First-principles data

When the (11-20) facet of CuZrPS (space group P3m1) is calculated with r²SCAN, the surface energy is 1.0 J/m². When NH4Ga4F12 (space group P3m1) (wavelength: 633, thickness: 10) is calculated with r2SCAN, from the optical spectrum, the plasma energy of the free electrons is 2.21 eV. When YAG (Al5Y3O12) (space group Ia-3d) (temperature: 600) is calculated with r²SCAN, the lattice thermal conductivity in its best direction at 600 K by the Boltzmann equation in r2SCAN is 5.09 W/(m K), the mean lattice thermal conductivity with one isotope of each element at 600 K by the Boltzmann equation in r2SCAN is 5.11 W/(m K), the share of the heat-carrying phonons' scattering that is by four-phonon collisions at 600 K by the Boltzmann equation in r2SCAN is 5.4 %, the free path beyond which half of the heat is carried at 600 K by the Boltzmann equation in r2SCAN is 67.6 nm, the lattice thermal conductivity along a at 600 K by the Boltzmann equation in r2SCAN is 5.09 W/(m K) and the lattice thermal conductivity along b at 600 K by the Boltzmann equation in r2SCAN is 5.09 W/(m K). When TaON (space group Pca21) is calculated with HSE06, the computed band gap is 3.2 eV. Experimentally, TaON (phase not stated) has a band gap of 2.4 eV (n-type). We ran r²SCAN on GaScYSbO7 (space group Imma) and found that its volume is 12 Å³ per atom. When Ta2MnSi4N9 (space group P3m1) is calculated with r²SCAN, the density is 6.44 g/cm³, the energy above competing phases is 127 meV/atom, the cohesive energy is 6.16 eV/atom and the states at Fermi level is 0.14 per eV per atom. We ran r2SCAN+DMFT at 600 K on Rh2LaSrO6 (space group Pmn21) (double counting: following, bands: r2scan, kelvin: 600) (remark: with mostly assumed scattering) and found that its paramagnet's electronic thermal conductivity at 600 K by DMFT is 2.7 W/(m K). We ran r2SCAN, for the best-conducting or the mean polarisation on PdPt2Ga6 (space group P-3m1) (remark: above a zero of ε1 at 2.86 eV that is too damped to count) and found that its energy of the lowest plasmon for the best-conducting or the mean polarisation is 14.93 eV.